We ran r2SCAN meta-GGA on Ac1 Br3 (space group R$\bar{3}$c, #167) and found that its net magnetic moment is 0.00 μB per atom.

When Os1 Sb2 Ta8 W1 (space group P4mm, #99) is calculated with r2SCAN+rVV10, the net magnetic moment is 0.00 μB per atom.

We ran r2SCAN meta-GGA on Al4 Fe2 Si2 Sr1 (space group P4/mmm, #123) and found that its net magnetic moment is 0.00 μB per atom.

When Li3 Pt2 (space group R$\bar{3}$m, #166) is calculated with rev-vdW-DF2, the net magnetic moment is 0.00 μB per atom.